Simulation summary

1. Mg₂La₃In intermetallic (space group No. 123), (101) facet, film thickness 14.8 Å: r2SCAN+SOC WF 2.9 eV
2. CaZn₂Al₂ intermetallic (space group No. 129), (110) facet, film thickness 6.2 Å: OFR2 WF 3.7 eV
3. NiAl₁₂ intermetallic (space group No. 204), (001) facet, film thickness 3.7 Å: HSE12s WF 4.0 eV
4. Ta₂TiSiC₄ (space group No. 156), (112̄0) facet, film thickness 8.2 Å: DFT-PBEsol WF 3.9 eV